Si(110), with one H on each top Si atom, then modified (added HF: 4.8 per nm²), recoil ejection of SiF3 from the surface, kick along the outward normal to the group SiF3 as a whole, which has 1 Si-Si bond to the surface and whose Si lies 1.43 Å below the highest atom, 1.25 nm² cell at 0 K / r2SCAN / length of its Si-Si bond to the surface (before the kick) 2.33 Å / average length of the Si-F bonds within the group before the kick 1.59 Å / sum of Bader charges over the group's atoms prior to recoil -0.37 e